Computed values

Compound & Space group & Case & Method & Remark & Result \\
\hline
V2AlC & P63/mmc & Li migration by the vacancy mechanism, on Al's site, paired with a vacancy of Al & RPBE on r2SCAN geometries & the same calculation in r2SCAN missed its lab check; diffusion in real samples may be far faster & equilibrium-vacancy diffusion activation energy with μ_Al set to bulk Al 3.56 eV \\
non-crystalline Ga-Zn oxide of metal composition Ga:Zn = 2:1 & - & Ga atom (bonded to 4 O; 4.00 Å from the defect) at interstitial H (charge +1; as a hydroxyl; nearest metals Ga at 2.3 Å, Zn at 2.6 Å, Zn at 2.6 Å, Ga at 3.0 Å and Zn at 3.3 Å) & LAK on r2SCAN geometries & such values missed their lab check; a learned potential made the glass & ⁷¹Ga C_Q -15.7 MHz \\
α-In$_2$Se$_3$-type monolayer of Ga$_2$SeTe$_2$ (Se-Ga-Te-Ga-Te from the bottom) & - & the polar form is the one with its fourfold metal below, in a form with the polarity reversed, on its own relaxed lattice & r2SCAN+rVV10 & not checked against measurements; rough, as the gap is nearly or fully closed; the gap closes away from the polar form, so it's sensitive to the k-mesh; the polar form is unstable & total energy referenced to the polar state 29.32 meV per 5-atom cell \\
Ni2Si & Pnma & W migration by the vacancy mechanism, on Ni's site, paired with a vacancy of Ni, axes b < a < c & RPBE on r2SCAN geometries & not checked against measurements; activation energies built on it missed their lab check & energy barrier for migration parallel to [010] 1.64 eV; upper bound on the barrier to 3D long-range migration, E$_m$ 2.30 eV; E$_{saddle}$,max (solute hops) − E$_{min}$ (solute–vacancy pair) 1.62 eV \\
SiO$_2$(101) (α-cristobalite, 4.9 single silanols/nm²) & - & band of the symmetric B-Cl stretch of Cl bonded to B (mixed with the skeletal bend at B bonded to two Cl and O; motion of the slab's own bonds; one mode per cell) at the reacting site after the step O-H* + BCl3 → O-BCl2* + HCl, 1.6 nm² cell & PBEsol & such values missed their lab check in r2SCAN+rVV10; the product may have lower forms; less sure, as it couples to atoms that were held & harmonic frequency ω 515 cm^-1 \\
a-In–Ga–Zn–O with cation ratio In:Ga:Zn = 1:1:2 & - & Zn atom (bonded to 4 O at 1.91 to 2.03 Å), defect-free, quenched sample 7 & r2SCAN with semicore states & such values missed their lab check; a learned potential made the glass & nuclear quadrupole coupling constant C_Q of ⁶⁷Zn 36.8 MHz \\
a-In–Ga–Zn–O with cation ratio In:Ga:Zn = 3:2:1 & - & O atom (bonded to 2 In and 1 Ga; 2.62 Å from the defect) at interstitial H (charge -1; as a hydroxyl; nearest metals Ga at 2.3 Å, In at 2.5 Å, Ga at 2.5 Å, In at 2.6 Å and In at 2.9 Å) & LAK on r2SCAN geometries & such values missed their lab check; a learned potential made the glass; metals trap two of the electrons, and in HSE06 such forms are almost never as stable as charge +1; includes a lasting rearrangement of the glass & NQCC C_Q for ¹⁷O 4.42 MHz \\
Mo((CH$_3$)$_3$CN)2(N(CH$_3$)$_2$)2* → Mo((CH$_3$)$_3$CN)2(N(CH$_3$)$_2$)* + N(CH$_3$)$_2$* on Mo(321) with 5.4 CH$_3$/nm² preadsorbed & - & 1.67 nm² cell & harmonic transition-state theory on optB88-vdW//rev-vdW-DF2 & the same calculation in rev-vdW-DF2 missed its lab check on clean surfaces' barriers; the layer rearranges into a higher form than its reference, and a lower one may exist; an adsorbed state may be short-lived; the barrier may be far too high, as the path may not begin at the reactant's lowest pose; the saddle has no imaginary mode on a rigid slab; the search may have missed a lower arrangement of the layer; may be too fast, as any rise to the separated fragments isn't counted & 200 °C forward rate constant, log10(k/s⁻¹) 4.1; 300 °C forward rate constant, log10(k/s⁻¹) 5.6; 400 °C forward rate constant, log10(k/s⁻¹) 6.7 \\
o-HfO$_2$ & Pca2$_1$ & defect pair of O-site C and Hf-site Ti, charge +2, at a 3-fold site of O, C1 symmetry, local vibrational mode: the only one & r2SCAN & - & KE(defect C)/KE(mode) 0.73; mode kinetic energy fraction on O at 1.46 Å from the defect's C 0.13; mode kinetic energy fraction on O at 1.48 Å from the defect's C 0.09; mode KE fraction on one Ti (1.97 Å from defect C) 0.03 \\
non-crystalline In-Zn oxide of metal composition In:Zn = 5:1 & - & O atom (neighbours In at 2.08 Å (which has 6 O), In at 2.22 Å (6 O), Zn at 2.25 Å (5 O), In at 2.27 Å (6 O)), defect-free, quenched sample 2, 1 eV broadening, energy scale calibrated to ZnO's measured peak & LAK with a full core hole on r2SCAN geometries & such values missed their lab check; a learned potential made the glass & 5th peak energy in O K-XANES (of 5 peaks) 543.7 eV \\
RhSi & P213 & B20 structure, in tension along [100], other stresses relaxed & r2SCAN & - & transverse strain along [010] at 6.2% tensile strain -1.8 %; transverse strain along [010] at 7.5% tensile strain -2.0 % \\
diffusion of C atoms along the Σ5 (310) symmetric tilt grain boundary ([001] tilt axis) in bcc W & - & - & PBEsol & the same calculation in r2SCAN missed its lab check & Q ∥ [001] (incl. any defect formation) 2.00 eV; Q ∥ [1-30] (incl. any defect formation) 2.00 eV; minimum activation energy over directions, referenced to bulk diffusion 0.44 eV; segregation-corrected activation energy difference, Q$_{gb}$ + E$_{seg}$ − Q$_{bulk}$ (easiest direction) -2.46 eV \\
amorphous Zr2Al2O7 & - & reaction Zr-O + NH3 → Zr-NH2 + H-O of one molecule with one Zr-O bond, at one 2.17 Å bond picked as typical, with the attacked Zr bonded to 8 O, and the leaving O to 1 Al and 2 Zr at angles of 97° and 112° to the bond & r2SCAN on r2SCAN+rVV10 geometries & barely checked against measurements; a learned potential made the glass; other bonds change too; probably about 0.2 eV too low, to judge by coupled cluster on molecules; the search is unsure in glasses with a metal; the attacked bond doesn't fully break & energy of the transition state with respect to the separated reactants (free molecule and glass) 4.05 eV \\
gas-phase dissociative electron attachment e⁻ + SiEt3Cl → SiEt2Cl⁻ + C2H5 & - & - & CCSD(T)//ωB97X-D3(BJ) & not checked against measurements & thermochemical threshold at 0 K 2.17 eV \\
wurtzite GaN & P63mc & B on Ga's site next to Zn on Ga's site, charge 0, spin 1/2, about C1 symmetry, nucleus: Ga with 4 N at 1.94 to 1.96 Å, 3.5 Å from the atom with the most spin & DD-PBE0 on HSE06 geometries & - & C$_Q$(⁶⁹Ga) 3.65 MHz; net spin within the atom's Voronoi cell -0.002 electrons \\
wurtzite AlN & P63mc & Zr on Al's site, charge -1, 2 unpaired electrons, no free-carrier scattering, 1e20 defects/cm³ & r2SCAN + T-matrix and Boltzmann transport & this method missed its lab check on dopants that give free carriers; the defect's scattering is probably a little low; leaves out scattering by the defect's spin or reorientation & κ$_{lat}$ perpendicular to c at 300 K 115 W m⁻¹ K⁻¹; phonon thermal conductivity parallel to the c-axis at T = 300 K 115 W m⁻¹ K⁻¹ \\
gaseous BiOCl & - & name: chlorooxobismuth & G0W0@ωB97X-D3(BJ)//ωB97X-D3(BJ) & not checked against measurements & E$_B$ of occupied level 8 (numbered from the HOMO, degenerate levels grouped) 24.6 eV; E$_B$ of occupied level 9 (numbered from the HOMO, degenerate levels grouped) 27.5 eV \\
interstitial H in amorphous In2O3 (in cells of 150 atoms) & - & mean over sites & HISS & a learned potential made the glass; not checked against measurements; some of its traps are shallow in r2SCAN, and may ionise in a larger cell & (+1/−1) thermodynamic transition level below the conduction band edge -1.02 eV; depth of the ε(+1/-1) transition level below the CBM, after any downhill hop at each charge -1.06 eV \\
non-crystalline Ga-Zn oxide of metal composition Ga:Zn = 1:2 & - & O atom (of those within 4 Å) whose 1s level changes most at interstitial H (charge -1) & r2SCAN ΔSCF & not checked against measurements; a learned potential made the glass; some sites include a lasting rearrangement of the glass; most sites probably have a lower form & 1σ spread of the O 1s core-level binding-energy shift over 29 sites 0.43 eV \\
HfO2/SiO2 on Si(001) & - & O atom (bonded to 1 Si at 1.61 Å and 2 Hf at 2.15 to 2.32 Å; 3.3 Å from the defect's centre; 0.4 Å into the amorphous HfO2 from the SiO2/HfO2 interface nearest the channel's lower face) at Si on Hf's site (charge 0; 1.9 Å into the amorphous HfO2 from the SiO2/HfO2 interface nearest the channel's lower face) in a stack & HSE06 ΔSCF & atoms' shifts narrowly missed their lab check; one small model of the interface; includes a wider rearrangement of the stack; includes this model's interface dipole & O 1s core-level shift (CLS) referenced to the mean binding energy within the a-SiO$_2$ on the channel's upper side in the absence of the defect -0.96 eV \\
initial complex formed between Sn(CH$_3$O)Cl$_3$ and CH$_3$OH in the gas phase before protolytic cleavage to Sn(CH$_3$O)$_2$Cl$_2$ and HCl & - & singlet & ωB97X-D3(BJ) & - & r_H–Cl (bond formed during the reaction) 3.53 angstrom; Mayer bond index of the H-Cl bond that the reaction creates 0.00 \\
HfO2 on Si(001) & - & O atom (bonded to 1 Si at 1.63 Å and 1 Hf at 2.07 Å with an angle of 137°; 3.6 Å from the defect's centre; 0.9 Å into the amorphous HfO2 from the interface) at a Si dangling bond (backed by three Si) with added Cl (charge 0; at the interface) in a stack & HSE06 ΔSCF & atoms' shifts narrowly missed their lab check; one small model of the interface & O 1s binding energy shift with respect to the same atom without the defect -0.43 eV \\
substitutional aluminum (Al_Hf) near the interface in an amorphous HfO$_2$-on-Al$_2$O$_3$ stack, both layers amorphous & - & 1.1 Å into the amorphous HfO2 from interface 2, at a site bonded to 6 O, Fermi level at the VBM of amorphous HfO2, against fcc Al and hcp Hf & HSE06 & one site in one model; includes a wider rearrangement of the stack; not converged with the cell's size; a hybrid's energy for a metal is a doubtful reference; not checked against measurements & formation energy, charge state +1 2.63 eV \\
Al$_2$O$_3$/4H-SiC(0001) & - & O atom (bonded to 1 Si at 1.72 Å and 2 Al at 1.87 to 1.96 Å; 2.3 Å from the defect's centre; 0.9 Å into the amorphous Al2O3 from the interface at the Si face (0001) of 4H-SiC) at an O vacancy (charge 0; 2.9 Å into the amorphous Al2O3 from the interface at the Si face (0001) of 4H-SiC) in a stack & PBEsol ΔSCF on HSE06 geometries & atoms' shifts narrowly missed their lab check; one small model of the interface & ΔE$_B$(O 1s) referenced to the average line position inside the a-Al$_2$O$_3$ layer without the defect -0.10 eV; initial-state component of the O 1s binding-energy shift, referenced to the average peak position inside the pristine a-Al$_2$O$_3$ 0.53 eV; core-hole screening part of the oxygen 1s XPS peak shift from the mean position inside the defect-free amorphous Al$_2$O$_3$ layer -0.63 eV \\
NiSi & Pnma & Hf migration by the vacancy mechanism, on Ni's site, paired with a vacancy of Ni, axes b < a < c & optB86b-vdW on r2SCAN geometries & the same calculation in r2SCAN missed its lab check; an upper bound & activation energy for diffusion with a frozen-in vacancy concentration 1.40 eV \\
gas-phase reaction between InCl$_3$ and GeH$_3$ yielding InCl$_2$ and GeH$_3$Cl by abstraction & - & - & CCSD(T)//ωB97X-D3(BJ) & the same calculation in ωB97M-V missed its lab check on activation energies; its basis overbinds saddles with such heavy atoms, so the barrier is probably too low & enthalpy barrier at 298 K with respect to the free reactants on the doublet potential energy surface -2.8 kJ/mol \\
initially clean anatase TiO$_2$(001) after adsorption of 7.0 HCl/nm² & - & reaction HCl(g) → HCl(surface, split or whole), 1.28 nm² cell & RPBE//r2SCAN+rVV10 & not checked against measurements; a rebuilt layer, which a real surface needn't reach; the starting surface has a lower form & mean energy of reaction for building up this coverage from zero -0.64 eV; ΔE$_r$ averaged over the coverage interval starting at 5.5 nm⁻² and ending at this coverage -0.06 eV \\
otherwise H-terminated Ge(110) & - & reaction SiCl3* + H* → SiCl2* + HCl(g) (elimination from an adsorbed fragment; the group's Cl leaves with the other site's H) at two bonded surface atoms (Ge-SiCl3 and Ge-H), 1.36 nm² cell & RPBE//r2SCAN+rVV10 & not checked against measurements; a state with two lone dangling bonds may have a lower, spin-polarized form & forward reaction barrier, E$_a$,fwd 2.17 eV; overall barrier height, largest energy difference between any state and a later, higher one, counting desorption 2.17 eV \\
PtAl2 & Fm-3m & Mo migration by the vacancy mechanism, on Al's site, paired with a vacancy of Al & optB86b-vdW on r2SCAN geometries & not checked against measurements; activation energies built on it missed their lab check & migration barrier in all three dimensions 1.49 eV; E$_{saddle}$,max (solute hops) − E$_{min}$ (solute–vacancy pair) 1.49 eV \\
non-crystalline In-Ga oxide of metal composition In:Ga = 1:5 & - & Ga atom (bonded to 4 O; to 5 O without the defect; 2.16 Å from the defect) at an O vacancy (charge 0; the missing O was bonded to 3 Ga; nearest metals Ga at 1.9 Å, Ga at 2.2 Å, Ga at 2.4 Å, Ga at 2.6 Å and Ga at 3.9 Å) & HSE06 on r2SCAN geometries & such values missed their lab check; a learned potential made the glass & ⁷¹Ga C_Q -14.9 MHz \\
inward transport of silicon atoms at the (110)-oriented rhodium surface & - & 1.6 Si atoms/nm², from its most stable site on the surface to that 2.15 to 4.3 Å deep & BEEF-vdW + harmonic transition-state theory on rescaled rev-vdW-DF2 geometries and vibrations & not checked against measurements; a whole plane shifted sideways, so it may depend on the slab's size; the saddle leads to a state with a displaced host atom & lg(k/s⁻¹) at 200 °C -25.1; lg(k/s⁻¹) at 300 °C -18.6; lg(k/s⁻¹) at 400 °C -14.0 \\
cristobalite-like GeSe$_2$ & I-42d & Ge-site Ca, with the pure elements as reservoirs & rev-vdW-DF2 with HSE06 band edges & not converged with the cell's size; not checked against measurements & midgap formation energy -1.37 eV; lowest-formation-energy charge state at midgap 0.00 e \\